Calculated properties

formula & space group & case & observed & theory & result \\
\hline
hexagonal CdCu3InZn & P63mc & - & - & r2SCAN meta-GGA & net spin moment 0.00 μ_B/atom \\
tetragonal BeGe2O7Sr2 & P-421m & ion: Cu, by: interstitial, directions: 1 & - & r2SCAN (on a learned potential's structures, which DFT didn't relax again where its forces were small, with any size correction from that potential's own relaxations) & Cu interstitial migration barrier 1.82 eV \\
monoclinic BiCl6Tl & C2 & - & - & optB86b-vdW & heat of formation -1.00 eV atom⁻¹ \\
monoclinic Al4CN2O & Pm & - & - & HSE06 hybrid DFT & calculated E_gap 2.52 eV \\
orthorhombic CeIrSb & Pnma & - & - & DFT (PBEsol) & heat of formation -0.85 eV atom⁻¹ \\
EuZn2Sb2 & P-3m1 & - & - & r2SCAN+rVV10 & heat of formation -0.59 eV atom⁻¹ \\
crystal of GaSb with beryllium doping of 10^16.8 per cm³, thermally annealed at 550 °C following 550 °C growth at anion share 0.65 under hydrogen at 10^−0.5 bar & - & - & - & VASP (PBEsol with hybrid band edges) & log10 of the p-type carrier density in 1/cm³ 17.85; log10 of the compensating charge density in e/cm³ 13.94; log10 dopant solubility [cm^-3] 19.73; supersaturation Δμ -0.784 eV \\
AcInSi & Imma & (011) surface & - & r2SCAN meta-GGA & E_vac − EF 2.45 eV \\
CH3SH at a Sn–Ge heterodimer on −3%-strained Ge(100) & - & - & - & PySCF (PBE-D3) & binding energy of the intact adsorbate 0.685 eV; hydrogen transfer barrier 0.312 eV; binding energy of the dissociated state 1.65 eV; exothermicity of the dissociation step 0.964 eV \\
monoclinic Na2O3Sn & C2/c & - & - & r2SCAN meta-GGA & net spin moment 0.00 μ_B/atom \\
orthorhombic P2Pd2Rb & Cmmm & - & - & r2SCAN meta-GGA & heat of formation -0.49 eV atom⁻¹ \\
C: diamond with 1 S, 2 Si and 1 H added, and 3 C removed, in charge state −1, structure 78d255 & - & - & - & r2SCAN meta-GGA & energy relative to the initial configuration -0.98 eV \\
TiV2Ru5Ge2 & P4/mbm & - & - & r2SCAN meta-GGA & cell volume per atom 14.7 Å^3/atom \\
LiPt & Pm-3m & (210) surface & - & r2SCAN+rVV10 & γ_surf 1.60 J/m2 \\
Si–CH2–Si(NH)(O) dimer capped with H2N– (left) and –H (right) at a strain of −1% & - & - & - & VASP (PBE, half hole) & core-level shift (CLS) of N 1s 0.04 eV; ΔEB(Si 2p) of the right atom 2.24 eV \\
cubic Laves phase LaRu2 & - & - & - & DFT (PBEsol) & heat of formation -0.06 eV atom⁻¹ \\
trigonal Ba2HPt & P-3m1 & - & - & r2SCAN+rVV10 & cell volume per atom 29.2 Å^3/atom \\
tetragonal MoO5P & P4/n & - & - & r2SCAN meta-GGA & net spin moment 0.00 μ_B/atom \\
rhombohedral Cu2P2SeSr3 & R-3m & - & - & r2SCAN+rVV10 & heat of formation -1.30 eV atom⁻¹ \\
WC on 1.8 nm HfO2 and 0.7 nm SiO2, cap plane with 1 Sc, oxygen plane with 3 N & - & - & - & DFT (PBEsol) & work of separation W_sep 7.67 J/m2 \\
cadmium-doped CuInSe2 with a dopant concentration of 10^18 cm⁻³, grown at 600 °C with anion and copper shares of 1 and 1 respectively & - & - & - & VASP (PBEsol with hybrid band edges) & log10 of the p-type carrier density in 1/cm³ 17.22; supersaturation Δμ -0.642 eV \\
sudburyite (PdSb) & P63/mmc & - & band gap 0 eV (B8_1, a metal, no gap) & r2SCAN meta-GGA & calculated E_gap 0.00 eV \\
Ni2RuZnGa2 & Pmma & - & - & r2SCAN meta-GGA & mass density 9.44 g/cc; E_hull (compound itself excluded from the hull) 16 meV atom⁻¹; cohesive energy (E_coh) 4.14 eV atom⁻¹; DOS at EF 0.35 per eV per atom \\
NaAlGe2O6 & P1 & - & - & r2SCAN meta-GGA & heat of formation -2.20 eV atom⁻¹ \\